First-principles data

HSE06 run on monoclinic Mo2WTaSe8 (Cm) finished: DOS near EF (about ±0.4 eV) = 0.232 states/eV per atom
HSE06 run on Zr2FeSi2 (C2/m), neutral Fe-on-Si antisite (9-fold site), 30-atom cell finished: DOS near EF (about ±0.4 eV) = 0.370 states/eV per atom, near-EF spin polarization = -3.98 %, total spin magnetic moment of the cell = 15.2 μB, max. atomic spin moment ms = 2.944 μB
vdW-DF2 run on tetragonal RuNiLaGe2 (I-4m2), neutral nickel antisite on the ruthenium site (Ni_{Ru}), 25-atom cell finished: DOS near EF (about ±0.4 eV) = 0.708 states/eV per atom
PBEsol run on Ti5InBi2 (C2/c) finished: DOS near EF (about ±0.4 eV) = 1.028 states/eV per atom
HSE06 run on Ta3NbW8 (P3m1), neutral Ta vacancy (next to 1 Nb and 7 W), 36-atom cell finished: DOS near EF (about ±0.4 eV) = 0.443 states/eV per atom
HSE06 run on orthorhombic W4VSi10 (Fmmm), neutral tungsten monovacancy (v_{W}) (site 2 of 2), 45-atom cell finished: DOS near EF (about ±0.4 eV) = 0.210 states/eV per atom
M06-SX run on Cu2Al3 (P-3m1) finished: DOS near EF (about ±0.4 eV) = 0.182 states/eV per atom
HSE06 run on hexagonal Ga5Ba3 (P6_3/mmc) finished: DOS near EF (about ±0.4 eV) = 0.334 states/eV per atom
PBEsol run on TaSn2 (P3212), Ge substituting for Sn, 1 in 18 finished: DOS near EF (about ±0.4 eV) = 0.416 states/eV per atom
PBEsol run on orthorhombic AuRh2La5 (Fmmm), neutral gold antisite on the lanthanum site (Au_{La}) (site 1 of 3), 32-atom cell finished: DOS near EF (about ±0.4 eV) = 0.971 states/eV per atom
PBEsol run on D019 WIr3 (P63/mmc), Ti substituting for Ir, 1 in 18 finished: DOS near EF (about ±0.4 eV) = 0.634 states/eV per atom
BEEF-vdW run on monoclinic Ni9Nb2La (C2/m) finished: DOS near EF (about ±0.4 eV) = 1.148 states/eV per atom
TASK run on tetragonal ordered ScHf0.5Zr2Ti0.5 (P4/mmm), neutral oxygen at an interstitial site (O_{i}), 32-atom cell finished: DOS near EF (about ±0.4 eV) = 1.149 states/eV per atom
r2SCAN-L run on orthorhombic WCr2MnO8 (Cmmm) finished: DOS near EF (about ±0.4 eV) = 0.288 states/eV per atom, near-EF spin polarization = 79.83 %, max. atomic spin moment ms = 3.017 μB
r2SCAN run on Mo2VSnS8 (P3m1) finished: DOS near EF (about ±0.4 eV) = 0.134 states/eV per atom, near-EF spin polarization = -6.31 %, max. atomic spin moment ms = 1.076 μB
AM05 run on orthorhombic ZnAg14Au (Amm2), neutral gold antisite on the silver site (Au_{Ag}) (site 6 of 7), 32-atom cell finished: DOS near EF (about ±0.4 eV) = 0.252 states/eV per atom